PBEsol on rescaled r2SCAN geometries predicts that a suspended (100)-oriented film, 1.94 nm in thickness, of IrSi in No. 62 (21 atomic layers, both faces Si-terminated and cut 1.00 Å above the next Ir layer, 300 K, current along [010]) (remark: not checked against measurements) has a width-normalised Sharvin conductance GSh/W of 15.8 G₀/nm, a ballistic conductance per unit area of 0.631 ×10¹⁵ S/m², a per-area ballistic conductance ratio (G/A)/(G/A)_bulk of 0.911 and a conductivity relative to bulk at the same constant relaxation time of 0.764.
RPBE on rescaled r2SCAN geometries gives a suspended (0001)-oriented film, 0.52 nm in thickness, of Al3Pt2 in No. 164 (5 atomic layers, both faces Al-terminated and cut 0.97 Å above the next Pt layer, 300 K, current along [11-20]) (remark: not checked against measurements) a width-normalised ballistic conductance for a chemical potential shift of -0.2 eV of 4.20 G₀/nm, a width-normalised ballistic conductance for a chemical potential shift of -0.1 eV of 5.06 G₀/nm, a width-normalised ballistic conductance for a chemical potential shift of +0.1 eV of 3.36 G₀/nm and a width-normalised ballistic conductance for a chemical potential shift of +0.2 eV of 2.63 G₀/nm.
r2SCAN gives a suspended (001)-oriented film, 0.59 nm in thickness, of TaAs in No. 109 (4 atomic layers, unlike faces with the top one Ta-terminated, with 8.4 F atoms/nm² adsorbed in an ordered layer on the top face, 300 K, current along the less conductive in-plane <100> axis) (remark: not checked against measurements) a width-normalised ballistic conductance for a chemical potential shift of -0.2 eV of 3.48 G₀/nm, a width-normalised ballistic conductance for a chemical potential shift of -0.1 eV of 3.33 G₀/nm, a width-normalised ballistic conductance for a chemical potential shift of +0.1 eV of 2.78 G₀/nm and a width-normalised ballistic conductance for a chemical potential shift of +0.2 eV of 2.78 G₀/nm.
PBEsol on rescaled r2SCAN geometries predicts that a suspended (100)-oriented film, 0.84 nm in thickness, of PdSi in No. 62 (12 atomic layers, both faces Si-terminated and cut 0.97 Å above the next Pd layer, 300 K, current along [001]) (remark: not checked against measurements) has a width-normalised Sharvin conductance GSh/W of 2.70 G₀/nm, a ballistic conductance per unit area of 0.251 ×10¹⁵ S/m², a per-area ballistic conductance ratio (G/A)/(G/A)_bulk of 0.542 and a conductivity relative to bulk at the same constant relaxation time of 0.258.
PBEsol on rescaled r2SCAN geometries gives a free-standing 2.9 nm thick (110) film of Mo in Im-3m (13 atomic layers, with 7.1 F atoms/nm² adsorbed in an ordered layer on the top face, 300 K, current along [1-1-1]) (remark: not checked against measurements) a width-normalised ballistic conductance for a chemical potential shift of -0.2 eV of 40.1 G₀/nm, a width-normalised ballistic conductance for a chemical potential shift of -0.1 eV of 40.5 G₀/nm, a width-normalised ballistic conductance for a chemical potential shift of +0.1 eV of 42.2 G₀/nm and a width-normalised ballistic conductance for a chemical potential shift of +0.2 eV of 45.3 G₀/nm.
r2SCAN gives a suspended (111)-oriented film, 0.43 nm in thickness, of AlRh in No. 221 (5 atomic layers, both faces Al-terminated, 300 K, current along [1-21]) (remark: not checked against measurements) a width-normalised ballistic conductance for a chemical potential shift of -0.2 eV of 6.17 G₀/nm, a width-normalised ballistic conductance for a chemical potential shift of -0.1 eV of 4.39 G₀/nm, a width-normalised ballistic conductance for a chemical potential shift of +0.1 eV of 3.97 G₀/nm and a width-normalised ballistic conductance for a chemical potential shift of +0.2 eV of 3.30 G₀/nm.
RPBE on rescaled r2SCAN geometries predicts that a suspended (111)-oriented film, 1.24 nm in thickness, of TiSi2 in No. 70 (with a the shortest axis and c the longest, 20 atomic layers, both faces Si-terminated and cut 0.28 Å above the next Si layer, with 4.4 H atoms/nm² adsorbed in an ordered layer on the top face, 300 K, current along [10-1]) (remark: not checked against measurements) has a width-normalised Sharvin conductance GSh/W of 5.49 G₀/nm, a ballistic conductance per unit area of 0.339 ×10¹⁵ S/m², a per-area ballistic conductance ratio (G/A)/(G/A)_bulk of 0.590 and a conductivity relative to bulk at the same constant relaxation time of 0.308.
r2SCAN gives a suspended (111)-oriented film, 0.47 nm in thickness, of ScAl3 in No. 221 (2 atomic layers, 300 K, current along [10-1]) (remark: not checked against measurements) a width-normalised ballistic conductance for a chemical potential shift of +0.2 eV of 5.01 G₀/nm.
RPBE on rescaled r2SCAN geometries predicts that a free-standing 2.94 nm thick (11-20) film of TaN in P-6m2 (20 atomic layers, 300 K, current along [1-100]) (remark: not checked against measurements) has a width-normalised ballistic conductance for a chemical potential shift of -0.2 eV of 4.91 G₀/nm, a width-normalised ballistic conductance for a chemical potential shift of -0.1 eV of 3.78 G₀/nm, a width-normalised ballistic conductance for a chemical potential shift of +0.1 eV of 2.56 G₀/nm and a width-normalised ballistic conductance for a chemical potential shift of +0.2 eV of 3.91 G₀/nm.
RPBE on rescaled r2SCAN geometries gives a suspended (100)-oriented film, 0.75 nm in thickness, of AlOs in No. 221 (5 atomic layers, both faces Al-terminated, 300 K, current along [011]) (remark: not checked against measurements) a width-normalised Sharvin conductance GSh/W of 5.40 G₀/nm, a ballistic conductance per unit area of 0.552 ×10¹⁵ S/m², a per-area ballistic conductance ratio (G/A)/(G/A)_bulk of 0.414 and a conductivity relative to bulk at the same constant relaxation time of 0.412.
r2SCAN gives a free-standing 1.17 nm thick (10-10) film of Ru in P63/mmc (10 atomic layers, both faces Ru-terminated and cut 0.78 Å above the next layer, with 8.7 F atoms/nm² adsorbed in an ordered layer on the top face, 300 K, current along [0001]) (remark: not checked against measurements; magnetic here, unlike the bulk, perhaps spuriously; functionals differ widely on its moments) a width-normalised ballistic conductance for a chemical potential shift of -0.2 eV of 13.9 G₀/nm, a width-normalised ballistic conductance for a chemical potential shift of -0.1 eV of 13.5 G₀/nm, a width-normalised ballistic conductance for a chemical potential shift of +0.1 eV of 12.9 G₀/nm and a width-normalised ballistic conductance for a chemical potential shift of +0.2 eV of 14.4 G₀/nm.
r2SCAN predicts that a free-standing 0.64 nm thick (110) film of HfN in Fm-3m (4 atomic layers, 300 K, current along [1-10]) (remark: not checked against measurements; magnetic here, unlike the bulk, perhaps spuriously; functionals differ widely on its moments) has a width-normalised ballistic conductance for a chemical potential shift of -0.2 eV of 5.65 G₀/nm, a width-normalised ballistic conductance for a chemical potential shift of -0.1 eV of 5.86 G₀/nm, a width-normalised ballistic conductance for a chemical potential shift of +0.1 eV of 6.48 G₀/nm and a width-normalised ballistic conductance for a chemical potential shift of +0.2 eV of 6.53 G₀/nm.